Computed values

| crystal | space group | system | functional | remark | E<sub>surf</sub> [J m-2] |
|---|---|---|---|---|---|
| ZnAuLaCa (110) | F-43m, cubic | 7.7 Å film | HISS+SOC | doubtful: it includes the strain energy of another functional's geometry | 0.83 |
| Ga<sub>2</sub>AuPt<sub>2</sub> (100) | P4/mbm, tetragonal | 7.4 Å film | HSE06 | doubtful: it includes the strain energy of another functional's geometry | 1.32 |
| ordered GaP<sub>0.6</sub>Sb<sub>0.4</sub> (010) | Imm2, orthorhombic | 10.1 Å film | MS-B86bl | doubtful: it includes the strain energy of another functional's geometry | 0.48 |
| TaMoSi | Ima2 | (010) surface, 12.0 Å film | HISS | doubtful: it includes the strain energy of another functional's geometry | 3.44 |
| CoTa<sub>2</sub> (100) | I4/mcm, tetragonal | 6.1 Å film | r2SCAN | - | 3.17 |
| KMnCl3 | P21/m | (001) surface, 8.0 Å film | r2SCAN | not the ground state | 0.08 |
| Au<sub>6</sub>GeBi<sub>2</sub> (0001) | P-3m1, trigonal | 5.8 Å film | SCAN+rVV10 | doubtful: it includes the strain energy of another functional's geometry | 0.77 |
| AgPt<sub>2</sub>Mg<sub>4</sub> (0001) | R-3m, rhombohedral | 14.2 Å film | HSEsol | doubtful: it includes the strain energy of another functional's geometry | 1.00 |
| La<sub>3</sub>Ba (10-10) | R-3m, rhombohedral | 10.8 Å film | PET-OMAD-S (machine-learned potential) | - | 0.40 |
| Bi<sub>2</sub>In<sub>2</sub>CuAg (110) | F222, orthorhombic | 4.8 Å film | HSE06 | doubtful: it includes the strain energy of another functional's geometry | 0.34 |
| Cu<sub>2</sub>Pd<sub>6</sub>Ge (10-10) | P-62m, hexagonal | 6.3 Å film | MACE-MPA-0 (machine-learned potential) | - | 1.35 |
| CoSrSi (100) | P4/nmm, tetragonal | 9.7 Å film | r2SCAN | - | 1.19 |
| PtRh<sub>4</sub>Ta<sub>5</sub> (101) | P4/mmm, tetragonal | 8.4 Å film | MACE-MPA-0 (machine-learned potential) | - | 2.45 |
| Nb<sub>3</sub>ZrN<sub>4</sub> (11-20) | P-6m2, hexagonal | 7.5 Å film | PBEsol | - | 2.84 |
| CsCdInP2 | C2/m | (100) surface, 20.5 Å film | r2SCAN | - | 0.29 |
| Al<sub>4</sub>AgYGe<sub>2</sub> (11-20) | R-3m, rhombohedral | 4.2 Å film | PBEsol | - | 1.07 |